Simulation summary

## ordered Ga0.5Al0.5As0.375Sb0.625 (P1), Sn-on-Ga substitution (site 1 of 4), 1-in-8 replacement
PET-OMAD-S (machine-learned potential) results
substitution energy: 0.49 eV

## LiMgAs (P4/nmm), (100) surface, 11.8 Å film
r²SCAN results
remark: doubtful: it includes the strain energy of another functional's geometry
surface energy: 0.85 J/m2